{"compound": "CuIrNiRu", "space_group": "Pmm2", "method": "PET-OMat-S (machine-learned potential)", "mean atomic volume [Å3/atom]": 12.9}
{"compound": "Al3CoNiRh", "space_group": "Immm", "method": "PBEsol", "mean atomic volume [Å3/atom]": 12.2}
{"compound": "B2FeNi", "space_group": "Pmc21", "method": "PET-OMat-S (machine-learned potential)", "mean atomic volume [Å3/atom]": 7.9}
{"compound": "Ga2AlP3", "space_group": "Imm2", "method": "PET-OMat-S (machine-learned potential)", "mean atomic volume [Å3/atom]": 20.9}